Simulation summary

[DD-PBE0 on HSE06 geometries] diamond cubic Si [Fd-3m], Ir_Si, charge 0, spin 1/2, about C3v symmetry, nucleus: Si with 4 Si at 2.35 to 2.36 Å, 6.01 Å from the atom with the most spin, mean of 3 alike (remark: the isotropic part lacks core polarization): isotropic hyperfine constant a(²⁹Si) = -17.4 MHz, anisotropic ²⁹Si hyperfine constant b (A∥ = a + 2b) = -2.15 MHz
[DD-PBE0 on HSE06 geometries] alpha-quartz SiO2, P_Si-F_O complex, charge -1, spin 1/2, about C1 symmetry, nucleus: Si with 3 O at 1.67 to 1.71 Å, 1 F at 1.69 Å and 1 P at 2.47 Å, 2.47 Å from the atom with the most spin (remark: this charge is never the stable one; the isotropic part lacks core polarization): isotropic hyperfine constant a(²⁹Si) = -532 MHz, anisotropic ²⁹Si hyperfine constant b (A∥ = a + 2b) = -26.7 MHz